crystal, symmetry, system, functional, remark, result
GaN(0001) with 0.75 ML OH and 0.25 ML H2O on the top-layer Ga atoms, -, "band of the O-H stretch of hydrogen-bonded OH2 bonded to Ga (the highest in wavenumber of 5 such; one mode per cell), 1.0 nm² cell", r2SCAN+rVV10, not checked against measurements; the slab has an unscreened polarization field, "infrared intensity I⊥ (per cell, field perpendicular to the surface plane) 2.7 km/mol"
a-In–Ga–Zn–O with cation ratio In:Ga:Zn = 5:1:6, -, "In atom (bonded to 6 O; 2.72 Å from the defect) at interstitial H (charge -1; as a hydroxyl; nearest metals Zn at 2.4 Å, Zn at 2.5 Å, In at 2.7 Å, Zn at 2.9 Å and Zn at 3.3 Å)", DFT (r2SCAN), "not checked against measurements; a learned potential made the glass; it may ionize in a larger cell; metals trap two of the electrons, and in HSE06 such forms are almost never as stable as charge +1; without the cell's charged background, about 0.2 eV higher per unit of positive charge; with the core hole its sign may differ", "In 1s XPS binding energy shift (initial-state approximation) referenced to the mean of all In sites in the defect-free film 0.05 eV; In 1s binding energy shift in the initial-state approximation, relative to the same atom without the defect 0.07 eV"
β-Si3N4(0001) surface terminated with 6.0 OH nm⁻² and 6.0 NH nm⁻², -, "reaction O-H* + Ru(dmbd)(CO)3 → O-Ru(CO)3(dmbd·H)* (Ru(dmbd)(CO)3 = tricarbonyl(2,3-dimethylbutadiene)ruthenium), 1.50 nm² cell", rev-vdW-DF2//r2SCAN+rVV10, r2SCAN+rVV10 missed its lab check on barriers; the saddle may be that of another motion; the slab has a lower form, "activation barrier relative to the adsorbed state 1.18 eV; transition-state level, with the zero of energy at the separated reactants 0.64 eV"
the gas-phase dissociative ionization e⁻ + PH(NHMe)2 → P(NHMe)2⁺ + H + 2 e⁻, -, -, B2GP-PLYP-D3(BJ)//ωB97X-D3(BJ), not checked against measurements, thermodynamic threshold energy at 0 K 8.69 eV
sixfold-coordinated site on ScF3(100), -, "reaction Sc* + 3 F* + 2 SiCl4(g) → Sc vacancy + ScFCl2(g) + 2 SiFCl3(g) at a top Sc atom (originally bonded to 6 F), 1.62 nm² cell", HSE06-D3(BJ)//r2SCAN+rVV10, r2SCAN+rVV10 missed its lab check on which materials etch; includes a rearrangement of the surface; the vacancy's form may be peculiar to r2SCAN+rVV10, ΔE_overall per atom removed 4.34 eV
clean rutile GeO2(110) surface, -, "top Ge atom (originally bonded to 5 O), 1.43 nm² cell", r2SCAN+rVV10, sensitive to the slab's thickness, atoms-in-molecules (AIM) Bader charge of Ge 2.53 e; shortest germanium–surface bond length 1.79 Å
SiHF3 adsorbed on Si-terminated Mo5Si3(110), -, -, detailed balance with unit sticking on optB88-vdW//rev-vdW-DF2, "the same calculation in rev-vdW-DF2 missed its lab check on binding energies; some starts fell apart, so it may be short-lived", log10 k_des (s⁻¹) at 200 °C 12.4; log10 k_des (s⁻¹) at 300 °C 12.7; log10 k_des (s⁻¹) at 400 °C 12.9
gas-phase reaction CdF → Cd + F, -, -, a collision-limit estimate on ωB97M-V//PBE0-D3(BJ), not checked against measurements, log₁₀ of the upper-bound high-pressure-limit rate coefficient in s⁻¹ at 200 °C -13.8; log₁₀ of the upper-bound high-pressure-limit rate coefficient in s⁻¹ at 300 °C -8.9; log₁₀ of the upper-bound high-pressure-limit rate coefficient in s⁻¹ at 400 °C -5.4
reaction Ir(acac)3(g) + 9 NH3(g) → Ir(s) + 9 HCN(g) + 6 CO(g) + 39/2 H2(g), -, acac: acetylacetonate, r2SCAN+rVV10//rev-vdW-DF2, "this method missed its lab check, putting depositions too far uphill", reaction energy from total electronic energies 31.37 eV; ΔG at 200 °C with each gas at 1 bar 10.26 eV; ΔG at 300 °C with each gas at 1 bar 6.88 eV; ΔG at 400 °C with each gas at 1 bar 3.46 eV
"P21/c Hf0.5Zr0.5O2 co-doped with 6.25% La and 6.25% Sc on the cation sublattice, charge-compensated by vacancies on 3.12% of O sites", -, "stress-free, one quasi-random Hf14Zr14La2Sc2O62 cell", DFT-PBEsol, not checked against measurements, ε∞ (mean) 5.04
one Ti atom on free-standing monolayer GaS with one S vacancy in the upper face, -, -, RPBE on r2SCAN+rVV10 geometries, not checked against measurements; leaving the opening costs more; a lower state that displaces an atom of the sheet isn't counted, activation energy for penetration of the sheet from its lowest-energy site 2.16 eV
quartz (SiO2), P3221, "P–H complex (P_Si–H_i), charge +1, spin 1/2, about C1 symmetry, nucleus: O with 1 P at 1.55 Å and 1 Si at 1.69 Å, 1.55 Å from the atom with the most spin", r2SCAN on HSE06 geometries, this charge is never the stable one; in a test radical the isotropic part was over 25% off the all-electron value, isotropic part of the ¹⁷O hyperfine tensor -26.7 MHz; ¹⁷O dipolar hyperfine coupling T (A∥ = a_iso + 2T) -20.4 MHz
a-InGaZnO4 obtained at a quenching rate of 270 K ps⁻¹, -, "O atom (bonded to 1 In, 1 Ga and 1 Zn; 3.69 Å from the defect) at an O vacancy holding one H (charge +1; as H on metal; the missing O was bonded to 1 In, 1 Ga and 2 Zn; nearest metals Ga at 1.9 Å, Zn at 2.0 Å, In at 2.1 Å, Zn at 2.6 Å and Ga at 3.5 Å)", DFT (r2SCAN), such values missed their lab check; a learned potential made the glass, ¹⁷O quadrupole coupling C_Q (eQV_zz/h) 5.09 MHz; EFG asymmetry parameter η 0.44
"H-terminated Si(100)-(2×1), one H per dimer atom", -, "etch step (*Ge)2(*SiH)SiH + H(g) → (*Ge)(*SiH)SiH2 + *Ge• (H• breaking the Si-Ge back bond, from the Si side; Ge in place of two of the site's Si neighbours), 1.18 nm² cell", r2SCAN+rVV10, -, ZPVE correction to ΔE_rxn (product relative to separated reactants) 0.19 eV
LiHg3, P63/mmc, r2SCAN structure, LAK, -, Fermi velocity averaged over the Fermi surface 11.1 ×10⁵ m/s
the gas-phase dissociative ionization e⁻ + WO2H(OiPr) → W(O)H(OiPr)⁺ + O + 2 e⁻, -, -, B2GP-PLYP-D3(BJ)//ωB97X-D3(BJ), not checked against measurements, thermodynamic threshold energy at 0 K 15.04 eV
copper at the Σ5 (001) twist grain boundary in face-centered cubic rhodium, -, one solute atom per 0.72 nm², DFT-PBEsol, the same calculation in r2SCAN missed its lab check, solute segregation energy to the lowest-energy site from a substitutional site in bulk Rh (negative if bound) -0.24 eV
4H-SiC (P63mc) with Ga on 6.25% of the C sites (3.0×10²¹ cm⁻³), -, "periodic array of neutral dopants, site beside 4 Si (hexagonal), at the undoped r2SCAN lattice, site symmetry 3m, no spin-orbit coupling", LAK on r2SCAN geometries, "not checked against measurements; another form is close in energy, and other methods may prefer it", "band velocity relative to the undoped band's (corrected for the array's band folding, valence band, at the level that one hole per dopant would reach) 0.76; fraction of spectral weight preserved in the unfolded valence band at the energy that one hole per impurity atom would reach 63 %; share of the band on Ga (valence band, at the level that one hole per dopant would reach) 0.5 %; share of the band on the replaced atom before doping (valence band, at the level that one hole per dopant would reach) 4.6 %"
the gas-phase dissociative ionization e⁻ + TaMe3 → TaMe2⁺ + CH3 + 2 e⁻, -, -, r2SCAN-D4//ωB97X-D3(BJ), not checked against measurements; a ground state's spin is unsure, thermodynamic threshold energy at 0 K 9.49 eV
an isolated pair of neutral Ge and Pb atoms, -, "lowest electronic state found, relative to the separate atoms", scalar-relativistic r2SCAN, not checked against measurements, interatomic potential at 0.8 Å 579.1 eV; interatomic potential at 0.9 Å 354.8 eV; interatomic potential at 1 Å 218.5 eV
monoclinic HfO2(-111) ALD starting surface with 2.3 terminal hydroxyls and 2.3 bridging hydroxyls (OH) per nm², -, "reaction O-H* + Hf(NEt2)4 → O-Hf(NEt2)3* + HNEt2 (first ligand exchange), 1.31 nm² cell", rev-vdW-DF2//r2SCAN+rVV10, not checked against measurements, "energy of adsorption before reaction, with negative values for bound states -1.61 eV; ΔE_rxn from the separated reactants to the separated products -2.10 eV; E(separated products, best site found) − E(separated reactants) -2.39 eV; pre-desorption reaction energy, from separated reactants to adsorbed products -1.85 eV"
GaAs (space group F-43m) doped with 6.9×10²⁰ cm⁻³ C occupying 3.12% of the As sublattice, -, "periodic array of neutral dopants, at the undoped r2SCAN lattice, no spin-orbit coupling", DFT (r2SCAN), not checked against measurements, "carrier group velocity at the Fermi surface divided by that of the pristine host band, corrected for the array's zone folding 0.97; Bloch character of the unfolded band at the Fermi energy 96 %; contribution of carbon orbitals to the band on the Fermi surface (FS) 1.4 %; host band weight on the substitution site before doping (at the Fermi surface) 2.3 %"
the gas-phase reaction SbH2(NHMe) → SbH + MeNH2, -, -, transition-state theory on ωB97M-V//PBE0-D3(BJ), not checked against measurements; the products need a change of spin, log10 of the high-pressure-limit rate constant in s⁻¹ at 200 °C -7.3; log10 of the high-pressure-limit rate constant in s⁻¹ at 300 °C -3.7; log10 of the high-pressure-limit rate constant in s⁻¹ at 400 °C -1.1
clean (0001) surface of ruthenium, -, "reaction [C4H9S]* + CoCp(CO)2 → C5H5* + [C4H9S]Co(CO)2 (CoCp(CO)2 = dicarbonyl(cyclopentadienyl)cobalt) at a full inhibitor layer of butanethiol (bound by BuSH → C4H9S* + ½ H2; 5.7 per nm²), 1.57 nm² cell", optB88-vdW//r2SCAN+rVV10, not checked against measurements; other bonds change too, ΔE_rxn (separated reactants → separated products) 2.42 eV